Calculated properties

CHCHCHCHCH* on Al-terminated θ-CuAl2(001) was studied in RPBE//rev-vdW-DF2 (remark: the same calculation in rev-vdW-DF2 missed its lab check), where its ΔE_form (ref. CH4(g) and H2(g)) equals 6.56 eV. one added water molecule (whole or as two hydroxyls) in amorphous In-Ga-Zn oxide (In:Ga:Zn = 2:3:1) (at a site beside a void where it rests at charge 0 as two hydroxyls, with O bonded to Ga at 2.03 Å, In at 2.29 Å, In at 2.57 Å, and O bonded to Zn at 2.08 Å, In at 2.16 Å, Ga at 2.28 Å, Fermi level at the conduction band minimum, against water vapour) was studied in HISS (remark: a learned potential made the glass; not checked against measurements, and a related check on crystals missed; without dispersion; one site in one model), where its E_f (q = 0) equals -0.77 eV.